Computed values

reaction IrCp(CO)2(g) + 11/4 O3(g) → Ir(s) + 3/4 CpH(g) + 5/4 CO2(g) + 2 CO(g) + 11/4 O2(g) + 1/4 H2O(g) by optB88-vdW//rev-vdW-DF2 (remark: this method missed its lab check, putting depositions too far uphill) -> reaction energy without zero-point or thermal corrections -8.35 eV, reaction free energy at 200 °C with each gas at 1 bar -10.64 eV, reaction free energy at 300 °C with each gas at 1 bar -11.10 eV, reaction free energy at 400 °C with each gas at 1 bar -11.56 eV
reaction Ni(iPr-amd)2(g) + 3 Al(C2H5)3(g) → NiAl(s) + 2 Al(iPr-amd)(C2H5)2(g) + 5 C2H4(g) + 5/2 H2(g), iPr-amd: N,N'-diisopropylacetamidinate by rev-vdW-DF2 (remark: this method missed its lab check, putting depositions too far uphill) -> reaction energy without zero-point or thermal corrections -1.33 eV, reaction free energy at 200 °C with each gas at 1 bar -5.29 eV, reaction free energy at 300 °C with each gas at 1 bar -5.98 eV, reaction free energy at 400 °C with each gas at 1 bar -6.66 eV